First-principles data

crystal & space group & functional & Voigt–Reuss–Hill shear modulus [GPa] & modulus of elasticity (Hill average) [GPa] & Poisson's ratio from the Hill-averaged bulk and shear moduli & polycrystalline longitudinal sound velocity [km/s] & transverse wave speed c$_{T}$ in a polycrystalline solid [km/s] & Debye temperature from elastic wave velocities [K] \\
\hline
ScAuZn & P6$_{3}$/mmc & PET-MAD-S 1.6 (machine-learned potential) & 36.36 & 97.44 & 0.340 & 3.963 & 1.951 & 249.7 \\